First-principles data

- amorphous InGaZnO4 of low density (4.75 g/cm³), In atom (bonded to 5 O; 3.75 Å from the defect) at an O vacancy (charge 0; the missing O was bonded to 2 Ga and 1 Zn; nearest metals Ga at 2.1 Å, Ga at 2.4 Å, Zn at 2.6 Å, In at 3.6 Å and In at 3.6 Å): HSE06 on r2SCAN geometries (remark: such values missed their lab check, which had only other elements; a learned potential made the glass) ¹¹⁵In quadrupole coupling C_Q (eQV_zz/h) 298 MHz